DFT results

1. Ag4In3 in I4/mmm, No. 139: MACE-MPA-0 (machine-learned potential) ΔH_f -0.02 eV/atom
2. Hg3Zn2Se2Te3 in Imm2: DFT (r2SCAN) ΔH_f -0.39 eV/atom
3. Ca5Au4Cd in P4/mmm, No. 123: rSCAN (remark: doubtful: it includes the strain energy of another functional's geometry) ΔH_f -0.72 eV/atom
4. CoCu4Ag4 in I4/mmm, No. 139: DFT (r2SCAN) (remark: not the ground state) ΔH_f 0.19 eV/atom